[r²SCAN + harmonic transition-state theory] Si dangling bond bonded to two O atoms and one Si atom near the interface between SiO2 and Si(110), 1.4 Å into the amorphous SiO2 from interface 1, total charge -1, reaction: Si-H + H in a bond of the channel → bare Si + H2 (remark: one path at one site in one model; the bonds that change differ from those named; the products have a lower arrangement; only H's modes are counted; no tunnelling; the same calculation in HSE06 missed its lab check): H/D KIE for the reverse step at 125 °C = 3.6, H/D KIE for the reverse step at 400 °C = 2.5
[r²SCAN + harmonic transition-state theory] a Si dangling bond (backed by three O) near the interface of SiO2 on Si0.75Ge0.25(001) strained to Si, 3.6 Å into the amorphous SiO2 from interface 2, total charge 0, reaction: Si-F + H2O → Si-OH + HF (remark: one path at one site in one model; the products have a lower arrangement; only H's modes are counted; no tunnelling; not checked against measurements): H/D KIE for the reverse step at 125 °C = 3.0, H/D KIE for the reverse step at 400 °C = 2.1